- Ga12Y4Ge (space group Im-3m): DFT-r2SCAN average Y Bader charge 1.58 e, average Ga Bader charge -0.50 e, average Ge Bader charge -0.35 e
- AgLa2N (space group Cmcm): DFT-r2SCAN average La Bader charge 1.38 e, average Ag Bader charge -0.95 e, average N Bader charge -1.82 e
- Pt3Fr5N3 (space group P-62m): r²SCAN+rVV10 average Fr Bader charge 0.74 e, average Pt Bader charge -0.12 e, average N Bader charge -1.11 e
- Pd3CrSr2As4 (space group P-4m2): DFT-r2SCAN average Sr Bader charge 1.43 e, average Cr Bader charge 0.78 e, average Pd Bader charge -0.45 e, average As Bader charge -0.57 e
- Sn5Pd2Ba (space group Immm): DFT-r2SCAN average Ba Bader charge 1.30 e, average Pd Bader charge -0.81 e, average Sn Bader charge 0.06 e
- Sr2Co2O5 (space group P4/mmm): r²SCAN+U average Sr Bader charge 1.61 e, average Co Bader charge 1.53 e, average O Bader charge -1.26 e
- AlAg2Sr (space group Pnma): DFT-r2SCAN average Sr Bader charge 1.36 e, average Ag Bader charge -1.04 e, average Al Bader charge 0.71 e
- La3AsO3 (space group R-3): DFT-r2SCAN average La Bader charge 1.96 e, average As Bader charge -1.72 e, average O Bader charge -1.38 e
- Cu2CsI2Br (space group P21/m): r²SCAN+rVV10 average Cs Bader charge 0.83 e, average Cu Bader charge 0.41 e, average I Bader charge -0.55 e, average Br Bader charge -0.54 e
- Rh5Cr2 (space group C2/c): DFT-r2SCAN average Cr Bader charge 0.90 e, average Rh Bader charge -0.36 e
- CuPt12Co6 (space group R-3): DFT-r2SCAN average Co Bader charge 0.62 e, average Pt Bader charge -0.35 e, average Cu Bader charge 0.45 e
- SnTiZr2 (space group P4/mmm): DFT-r2SCAN average Zr Bader charge 0.59 e, average Ti Bader charge 0.52 e, average Sn Bader charge -1.70 e
- Co21B6Sb2 (space group Fm-3m): DFT-r2SCAN average Co Bader charge 0.10 e, average B Bader charge -0.47 e, average Sb Bader charge 0.40 e
- VMo (space group Cmmm): DFT-r2SCAN average V Bader charge 0.52 e, average Mo Bader charge -0.52 e
- C16H13Cl2FN2OS (space group P-1): r²SCAN+rVV10 average C Bader charge 0.17 e, average H Bader charge 0.07 e, average O Bader charge -1.23 e, average N Bader charge -0.80 e, average S Bader charge 0.23 e, average Cl Bader charge -0.21 e
- HgAg2SI2 (space group Cmc21): r²SCAN+rVV10 average Ag Bader charge 0.37 e, average Hg Bader charge 0.55 e, average S Bader charge -0.51 e, average I Bader charge -0.39 e